{"formula": "single H adatom on monolayer WS2", "xc": "transition-state theory on PBEsol with r2SCAN+rVV10's prefactor", "remark": "the same calculation in r2SCAN+rVV10 missed its lab check on barriers", "k_hop per path along the easiest direction (T = 25 °C) [s⁻¹]": 8e+10, "k_hop per path along the easiest direction (T = 100 °C) [s⁻¹]": 2.4e+11, "k_hop per path along the easiest direction (T = 250 °C) [s⁻¹]": 9.3e+11, "k_hop per path along the easiest direction (T = 400 °C) [s⁻¹]": 2.1e+12}
{"formula": "monoclinic gallium sesquioxide", "case": "Be–Ca defect pair (Be(Ga)–Ca(Ga)), charge 0, on the Ga site with 4 O at 1.84 to 1.87 Å and the Ga site with 6 O at 1.94 to 2.08 Å, atom: Be with 4 O at 1.57 to 1.72 Å, part of the defect", "xc": "PBEsol ΔSCF on r2SCAN geometries", "remark": "such values missed their lab check, which had only other elements", "Be 1s core-level shift with respect to Be_Ga in the -1 charge state [eV]": 0.87}
{"formula": "a-SiO2 with 4.1 surface OH sites per nm²", "case": "band of the Hf-N stretch of N bonded to two C and Hf (mixed with the skeletal bend at N bonded to two C and Hf; the lower in wavenumber of 2 such; one mode per cell) at the reacting site before the step O-H* + O-Hf(C5H5)(NMe2)2* → (O)2Hf(C5H5)(NMe2)* + HNMe2 (earlier: HfCp(NMe2)3 binds at O-H and loses NMe2 as HNMe2), 1.5 nm² cell", "xc": "r2SCAN+rVV10", "remark": "one small patch, and a learned potential made the glass", "proportion of the band due to the named motion [%]": 46}
{"formula": "wurtzite GaN", "sg": "P63mc", "case": "B on Ga's site next to Mn on Ga's site, charge +1, C1 symmetry, local vibrational mode: the 3rd highest of 10", "xc": "DFT (r2SCAN)", "remark": "may lie within the host's longitudinal optical band", "change in harmonic wavenumber when the defect's boron-11 atom is replaced by boron-10 [cm-1]": 14.0}
{"formula": "amorphous In-Ga-Zn oxide (In:Ga:Zn = 5:1:6)", "case": "In atom (bonded to 6 O; 2.66 Å from the defect) at interstitial H (charge +1; as a hydroxyl; nearest metals In at 2.6 Å, In at 2.7 Å, In at 2.7 Å, Zn at 2.9 Å and Ga at 2.9 Å)", "xc": "DFT (r2SCAN)", "remark": "not checked against measurements; a learned potential made the glass; includes a lasting rearrangement of the glass; without the cell's charged background, about 0.2 eV higher per unit of positive charge; with the core hole its sign may differ", "In 1s XPS binding energy shift (initial-state approximation) referenced to the mean of all In sites in the defect-free film [eV]": -0.03, "initial-state In 1s core-level binding energy shift relative to the same atom in the defect-free structure [eV]": 0.35}
{"formula": "hexagonal elemental ruthenium (Ru)", "sg": "P63/mmc, hexagonal", "case": "Cu_Ru–Cu_Ru defect pair, 96-site supercell", "xc": "DFT (r2SCAN)", "remark": "this method missed its lab check on indium's pairs in Cu and Ag", "binding energy of the lowest-energy configuration found (positive = attractive) [eV]": 0.226}
{"formula": "layer of atomic N on the (100) facet of Rh", "case": "10.4 N atoms/nm²", "xc": "r2SCAN+rVV10 on rescaled rev-vdW-DF2 geometries", "remark": "the same calculation in rev-vdW-DF2 missed its lab check on pure metals; metastable, as a structure with two adatoms bonded lies lower", "reaction energy per N atom for NH3(g) → N* + 3/2 H2(g), negative if exothermic [eV]": 0.90}
{"formula": "baddeleyite-type hafnium(IV) oxide", "case": "As-for-O substitution, threefold O site, charge +5, As relaxed off the site, like an interstitial beside a vacancy, no free-carrier scattering, 1e20 defects/cm³, averaged over directions", "xc": "PBEsol (partly with r2SCAN force constants) + T-matrix and Boltzmann transport", "remark": "the same calculation in r2SCAN missed its lab check on dopants that give free carriers; the defect's scattering is probably a little low; the host's anharmonic force constants fit less well than usual", "κ_lat at 300 K with boundary scattering (L = 20 nm) [W/(m K)]": 3.89, "κ_lat at 300 K with boundary scattering (L = 100 nm) [W/(m K)]": 5.40, "κ_lat at 300 K with boundary scattering (L = 1000 nm) [W/(m K)]": 7.30}
{"formula": "cubic ordered Mg0.125Zn0.875Se", "sg": "F-43m, cubic", "case": "interstitial Mn, an ordered alloy", "xc": "DD-RSH-CAM", "remark": "a lower state may be missing; less sure for a partly filled d or f shell; this method missed its lab check", "(2+/+) defect level above the top of the valence band [eV]": 2.82, "(2+/+) defect level below the bottom of the conduction band [eV]": 0.38}
{"formula": "bixbyite diindium trioxide", "sg": "Ia-3, cubic", "case": "Ti–O defect pair (Ti(In)–O(i)), charge +1, C1 symmetry, local vibrational mode: the only one, mainly a stretch of O-O", "xc": "RPBE at r2SCAN's lattice", "remark": "its lab check passed, but had no case like this", "harmonic vibrational frequency [cm-1]": 892}
{"formula": "clean amorphous InGaZnO4 surface", "case": "etch step CHF3(g) → CHF2 (on 1 O) + F (on 1 Ga), with the surface's O-Ga parted (CHF3 breaking its C-F bond), 1.16 nm² cell", "xc": "rev-vdW-DF2//r2SCAN+rVV10", "remark": "not checked against measurements; a lower path may exist; one patch of a glass that a learned potential made", "forward activation barrier starting from the adsorbed reactant [eV]": 1.85, "ETS relative to the separated reactants [eV]": 1.30, "reverse activation energy [eV]": 2.96}
{"formula": "dissociation of adsorbed SiH2Br2 into adsorbed SiH2Br and Br on Mo/Si-terminated tetragonal MoSi2(110)", "xc": "harmonic transition-state theory on optB88-vdW//rev-vdW-DF2", "remark": "the same calculation in rev-vdW-DF2 missed its lab check on barriers; it probably has a faster way to split; the saddle is mainly another motion than the bond's breaking", "log10 kf(200 °C) in s⁻¹": 10.0, "log10 kf(300 °C) in s⁻¹": 10.4, "log10 kf(400 °C) in s⁻¹": 10.7, "log₁₀(k_−1/s⁻¹), reverse step, per site with θ = 1 for each reacting adsorbate, T = 300 °C": 8.0, "reactive sticking coefficient at 300 °C (log10)": 0.0}
{"formula": "corundum (aluminum(III) oxide)", "case": "Ge–Hf defect pair (Ge(Al)–Hf(Al)), charge -2", "xc": "DFT (r2SCAN)", "remark": "such values missed their lab check", "O 1s binding-energy shift from the defect-free crystal in the initial-state approximation (average of 3 atoms 2.0 Å from the defect center) [eV]": -1.36, "O 1s binding-energy shift from the defect-free crystal in the initial-state approximation (average of 3 atoms 2.6 Å from the defect center) [eV]": -1.06, "O 1s binding-energy shift from the defect-free crystal in the initial-state approximation (average of 3 atoms 3.2 Å from the defect center) [eV]": -0.94, "initial-state shift in O 1s core-electron binding energy (ΔCEBE) from its perfect-crystal value, for a single atom 4.2 Å from the defect center [eV]": -0.32, "O 1s binding-energy shift from the defect-free crystal in the initial-state approximation (average of 3 atoms 6.1 Å from the defect center) [eV]": -1.21}
{"formula": "tetragonal iridium(IV) oxide (IrO2)", "sg": "P42/mnm, tetragonal", "case": "He(i) migration, in the slowest direction, within the (001) plane", "xc": "PBEsol + harmonic transition-state theory on rescaled r2SCAN geometries and vibrations", "remark": "not checked against measurements; rough, as the barrier is comparable to kT", "common logarithm of the diffusion constant in m² s⁻¹ at 100 °C": -27.8, "common logarithm of the diffusion constant in m² s⁻¹ at 400 °C": -18.4, "common logarithm of the diffusion constant in m² s⁻¹ at 800 °C": -14.0, "effective activation energy of diffusivity, −kB d(ln D)/d(1/T), at 400 °C [eV]": 1.56, "log10 of the diffusion pre-exponential factor D0 (m²/s) at 400 °C": -6.7}
{"formula": "amorphous InGaO_x (In/Ga = 1/5)", "case": "Ga atom (bonded to 4 O at 1.78 to 1.87 Å), defect-free, quenched sample 3", "xc": "DFT (r2SCAN)", "remark": "such values missed their lab check; a learned potential made the glass; the sign means little, as η is near 1", "⁷¹Ga QCC (C_Q) [MHz]": -19.3, "asymmetry ηQ of the quadrupole coupling tensor": 0.96}
{"formula": "a shorted capacitor of polar (Pca21) Hf0.5Zr0.5O2 (111) between Pt(111) electrodes", "case": "6 cation planes thick, ordered alloy, fcc Pt strained to fit the film, abrupt single-domain model, polarization counted from cubic fluorite, with 1/2 O added for each outermost cation at its top interface, polarized away from the top interface", "xc": "PBEsol on r2SCAN+rVV10 geometries", "remark": "not checked against measurements; an electrode reconstructed; an electrode reconstructed in the reference capacitor; includes any change in the interface's reconstruction", "energy relative to the stoichiometric interface (O2 reference at 0 K, uncorrected) [eV per O added]": -0.74}
{"formula": "magnesium aluminium oxide spinel", "sg": "Fd-3m, cubic", "case": "Zr-for-Mg substitution, in the growth that favours it most, with chemical potentials relative to the elements of -0.87 eV for Zr and -1.05 eV for Mg", "xc": "r2SCAN with HSE06 band edges", "remark": "not checked against measurements", "E_f(q = +2, EF = E_VBM) [eV]": -7.20, "E_f(q = +1, EF = E_VBM) [eV]": -1.85, "E_f(q = 0, EF = E_VBM) [eV]": 4.68, "formation energy with the Fermi level at midgap [eV]": -0.02}
{"formula": "a-In–Ga–Zn–O with cation ratio In:Ga:Zn = 1:3:6", "case": "Zn atom (neighbours O at 1.92, 1.95, 2.15 and 2.37 Å; nearest metal In at 2.81 Å; 1.94 Å from the defect) at an O vacancy with one H 2.8 Å away (charge 0; as H on metal; the missing O was bonded to 2 In, 1 Ga and 1 Zn; the metals nearest to the vacant site are In at 1.2 Å, Zn at 1.9 Å, Ga at 2.5 Å, In at 3.2 Å and Zn at 3.4 Å)", "xc": "HSE06 on r2SCAN geometries", "remark": "a learned potential made the glass; it may ionize in a larger cell; this form is never the stable one in HSE06", "s-orbital spin population in the atom's PAW sphere [electrons]": 0.030, "np↑ − np↓ within the atomic PAW sphere [electrons]": 0.025, "on-site d spin population (PAW sphere) [electrons]": 0.012}
{"formula": "amorphous GaZnO_x (Ga/Zn = 1/1)", "case": "O atom (bonded to 2 Ga and 2 Zn; 3.98 Å from the defect) at an O vacancy holding two H (charge +2; as one H on metal and a hydroxyl; the missing O was bonded to 2 Ga and 1 Zn; nearest metals Ga at 1.5 Å, Zn at 2.4 Å, Ga at 2.5 Å, Zn at 3.1 Å and Zn at 3.3 Å)", "xc": "DFT (r2SCAN)", "remark": "such values missed their lab check; a learned potential made the glass; the sign means little, as η is near 1", "nuclear quadrupole coupling constant C_Q of ¹⁷O [MHz]": 2.05, "asymmetry ηQ of the quadrupole coupling tensor": 0.98}
{"formula": "La/W co-substituted Pca2₁ Hf0.5Zr0.5O2 (La on 6.25% of cation sites, W on 3.12% of cation sites)", "case": "stress-free, one quasi-random Zr15Hf14La2WO64 cell, uniform polarization reversal through the tetragonal structure", "xc": "r2SCAN+rVV10", "mean anion travel with respect to the cation sublattice [angstrom]": 0.556, "effective charge per anion over the polarisation reversal path [e]": -1.96}
{"formula": "amorphous InZnO_x (In/Zn = 1/1)", "case": "O atom (bonded to 4 In; 3.55 Å from the defect) at an O vacancy (charge 0; the missing O was bonded to 2 In and 2 Zn; nearest metals In at 1.7 Å, In at 2.0 Å, Zn at 2.1 Å, Zn at 2.5 Å and In at 3.6 Å)", "xc": "HSE06 on r2SCAN geometries", "remark": "such values missed their lab check; a learned potential made the glass", "nuclear quadrupole coupling constant C_Q of ¹⁷O [MHz]": -3.17}
{"formula": "SiH2I2* dissociation to SiH2I* + I* on the (111) face of Si-terminated CoSi2 carrying 0.7 diisopropyl-diazabutadiene per nm²", "case": "1.49 nm² cell, iPr-dad: 1,4-diisopropyl-1,4-diazabutadiene", "xc": "r2SCAN+rVV10//rev-vdW-DF2", "remark": "the same calculation in rev-vdW-DF2 missed its lab check on clean surfaces' barriers; DFT didn't follow the whole path", "forward activation barrier from the adsorbed reactant [eV]": 0.73, "reverse reaction barrier with respect to separately adsorbed products [eV]": 2.49, "apparent activation barrier, referenced to the gas-phase reactant [eV]": 0.07}
{"formula": "slab model of the antipolar orthorhombic Pbca ZrO2 (001) surface (free-standing, 6 cation layers)", "case": "indexed on a 10.1 × 5.3 × 5.1 Å cell, bare, doped with 1 Ti for Zr per 53 Å² cell, dopants in the outermost cation layer", "xc": "one-shot HSE06 on r2SCAN+rVV10 orbitals and geometries", "remark": "not checked against measurements", "solution energy relative to rutile TiO2 and monoclinic ZrO2 [eV per Ti]": -0.440}
{"formula": "cubic ordered Mg0.75Cd0.25Te", "sg": "P-43m, cubic", "case": "C-for-Cd substitution, an ordered alloy", "xc": "r2SCAN+rVV10 with HSE06 band edges", "remark": "spin-orbit coupling matters here, and is left out; the host's gap may be too narrow", "(2+/+) defect level above the top of the valence band [eV]": 0.43, "(2+/+) defect level below the bottom of the conduction band [eV]": 2.32, "(+/0) defect level above the top of the valence band [eV]": 0.92, "(+/0) defect level below the bottom of the conduction band [eV]": 1.83}
{"formula": "polar orthorhombic (Pca2_1) Hf0.5Zr0.5O2, Gd on 6.25% of cation sites, Ti on 3.12% of cation sites, compensating O vacancies on 1.56% of O sites", "case": "stress-free, one quasi-random Zr15Hf14Gd2TiO63 cell, single domain, axis 1 the long one and 3 along the polarization as counted from fluorite", "xc": "r2SCAN+rVV10", "C33 at fixed internal atomic coordinates [GPa]": 432}
{"formula": "amorphous In-Ga oxide (In:Ga = 1:2)", "case": "O atom (bonded to 1 In and 2 Ga; 3.46 Å from the defect) at an O vacancy holding one H (charge -1; as H on metal; the missing O was bonded to 3 Ga; nearest metals Ga at 1.9 Å, Ga at 2.1 Å, Ga at 2.4 Å, Ga at 2.7 Å and Ga at 3.4 Å)", "xc": "DFT (r2SCAN)", "remark": "not checked against measurements; a learned potential made the glass; it may ionize in a larger cell; metals trap two of the electrons, and in HSE06 such forms are almost never as stable as charge +1; without the cell's charged background, about 0.2 eV higher per unit of positive charge; with the core hole its sign may differ", "O 1s XPS binding energy shift (initial-state approximation) referenced to the mean of all O sites in the defect-free film [eV]": -0.08, "initial-state O 1s core-level binding energy shift relative to the same atom in the defect-free structure [eV]": 0.21}
{"formula": "cubic boron monoarsenide", "sg": "F-43m, cubic", "case": "Zr–vacancy pair moving on the B sublattice, path: the lowest for long-range travel, charge -2", "xc": "DFT (PBEsol)", "remark": "a rival form or path lies close; not checked against measurements", "ΔP_min, lowest principal value of the transition-state elastic dipole tensor less the orientational average of the ground-state one (P > 0 for expansion) [eV]": -19.1, "middle eigenvalue of ΔP = P_saddle − ⟨P_ground state⟩, with ⟨ ⟩ the average over orientations (positive for lattice expansion) [eV]": 0.5, "maximum eigenvalue of the elastic dipole difference P_saddle − ⟨Pgs⟩, with ⟨ ⟩ the average over orientations (positive = expansive) [eV]": 16.0}
{"formula": "Mo2C", "sg": "Pbcn", "case": "Nb migration by the vacancy mechanism, on Mo's site, paired with a vacancy of Mo, axes a < c < b", "xc": "PBEsol on r2SCAN geometries", "remark": "not checked against measurements; activation energies built on it missed their lab check", "diffusion barrier along [100] [eV]": 2.73, "upper bound on the migration barrier for three-dimensional diffusion [eV]": 2.76, "maximum saddle-point energy of the dopant-moving jumps, with the lowest dopant–vacancy pair as zero [eV]": 2.34}
{"formula": "loss of CH3 from adsorbed Al(CH3)3, giving Al(CH3)2* and CH3*, on Al-terminated Al3Ti(110) already carrying 3.6 CH3CH(CH3)O per nm²", "case": "1.4 nm² cell", "xc": "optB88-vdW//rev-vdW-DF2", "remark": "the same calculation in rev-vdW-DF2 missed its lab check on clean surfaces' barriers; the saddle has no imaginary mode on a rigid slab; the layer rearranges into a higher form than its reference, and a lower one may exist", "apparent activation barrier, referenced to the gas-phase reactant [eV]": 0.08}
{"formula": "Nb 5-mer on clean Si(100) reconstructed p(2×2) with buckled dimers", "case": "lowest flat-lying form", "xc": "r2SCAN+rVV10", "remark": "an atom lies within the surface; the flat form isn't level", "minimum intra-cluster Nb-Nb bond length [angstrom]": 2.60, "shortest distance to a surface Si atom [angstrom]": 2.44, "total Bader charge of the cluster [e]": 3.06, "net Hirshfeld spin moment of the cluster [μB]": 1.0, "cluster–support adhesion energy, E_adh (gas-phase cluster fixed in the adsorbed geometry as reference, positive for binding) [eV]": 17.03}
{"formula": "HF2⁻-induced rupture of the Si–Si bond in the model silicon cluster Si(OH)3-Si(OH)3 in water", "case": "3 further explicit waters, etchant at 1 mol/L, associative path", "xc": "PBE0-D3(BJ)/SMD//B3LYP-D4", "remark": "this method missed its lab check", "relative Gibbs energy of the post-reaction complex (25 °C, separated reactants as zero) [kJ/mol]": -127.2}
{"formula": "gaseous As(SH)", "case": "name: (sulfanyl)arsenic", "xc": "binary-encounter-Bethe (BEB) theory on G0W0 levels//ωB97X-D3(BJ)", "remark": "not checked against measurements", "total ionisation cross section σ_ion for 10 eV electrons [Å²]": 0.326, "total ionisation cross section σ_ion for 12 eV electrons [Å²]": 1.12, "total ionisation cross section σ_ion for 15 eV electrons [Å²]": 2.64, "total ionisation cross section σ_ion for 20 eV electrons [Å²]": 4.80, "total ionisation cross section σ_ion for 30 eV electrons [Å²]": 7.35, "total ionisation cross section σ_ion for 50 eV electrons [Å²]": 8.75}